Computed values

With Boltzmann equation in r2SCAN+rVV10, we obtain for MoSeS (#164) (temperature: 300) a mean lattice thermal conductivity at 300 K by the Boltzmann equation in r2SCAN of 45.87 W/(m K), a lattice thermal conductivity in its worst direction at 300 K by the Boltzmann equation in r2SCAN of 1.11 W/(m K), a ratio of the lattice thermal conductivity in r2SCAN with dispersion forces at 300 K in the best direction to that in the worst of 61.4, a mean width of the phonons, as a share of their frequency, in r2SCAN with dispersion forces at 300 K of 0.2 % and a share of the lattice thermal conductivity that is tunnelling between modes at 300 K by the Boltzmann equation in r2SCAN of 0.00 %.
Calculations on Cs3VSe4 (Pnma) with r2SCAN yield a net magnetic moment of 0.00 μB/atom.
With r2SCAN, we obtain for Ti<sub>6</sub>Ru<sub>3</sub>Os<sub>3</sub>AsP<sub>5</sub> (#157) a density of 9.18 g/cm³, an energy above competing phases of 44 meV/atom, a cohesive energy of 6.01 eV/atom and a states at Fermi level of 0.81 per eV per atom.
With r2SCAN, we obtain for CuBTe<sub>2</sub> (#122) a bulk modulus of 76 GPa.
Calculations on Sc<sub>2</sub>NF<sub>3</sub> (#166) with r2SCAN yield a bulk modulus of 147 GPa.
Calculations on Zn2Mn2GeO8 (C2/m) with r2SCAN yield a bulk modulus of 160 GPa.
Measurements on VSi2 (hexagonal, P6222) find a density of 4.7 g/cm³. With r2SCAN, we obtain for VSi<sub>2</sub> (#70) a density of 4.74 g/cm³, an energy above competing phases of 25 meV/atom, a cohesive energy of 5.11 eV/atom and a states at Fermi level of 0.43 per eV per atom.
With r2SCAN, we obtain for orthorhombic ZnGeN<sub>2</sub> (temperature: 300, grain: 2) a lattice thermal conductivity along c at 300 K by the Boltzmann equation in r2SCAN of 67.74 W/(m K).
With Boltzmann equation in r2SCAN, we obtain for PtHfO4 (P2/m) (temperature: 300) a mean lattice thermal conductivity at 300 K by the Boltzmann equation in r2SCAN of 22.15 W/(m K), a lattice thermal conductivity in r2SCAN at 300 K in the worst direction of 3.62 W/(m K), a ratio of the lattice thermal conductivity in r2SCAN at 300 K in the best direction to that in the worst of 13.5, a mean width of the phonons, as a share of their frequency, in r2SCAN at 300 K of 0.9 % and a share of the lattice thermal conductivity that is tunnelling between modes at 300 K by the Boltzmann equation in r2SCAN of 1.00 %.
Calculations on Mn<sub>3</sub>Ni<sub>5</sub> (#65) with r2SCAN yield a largest atomic moment of 3.59 μB, a magnetisation of 0.75 T, a size of the spin polarisation at Fermi level of 52 % and a lead of parallel spins over the best other order of -23 meV per magnetic atom.
Calculations on SbAsTe2Se (P3m1) with HSE06 with spin-orbit coupling yield a calculated band gap of 0.41 eV.
Calculations on Tl<sub>2</sub>VO<sub>3</sub> (#62) with r2SCAN+U yield a volume of 19.4 Å³/atom.